Calculated properties

Compound  Symmetry  Case  Method  Result
Ta$_{2}$NbMoCo$_{12}$  C2  neutral Co-site vacancy (V$_{\mathrm{Co}}$) (site 3 of 6), cell size N$_{atoms}$ = 32  LDA  density of electronic states g(E) within roughly 0.4 eV on either side of the Fermi level 1.088 states/eV per atom
Sc$_{6}$Pd$_{2}$GaSn$_{3}$  I4mm  -  SevenNet-l3i5 (machine-learned potential)  volume 20.9 Å³/atom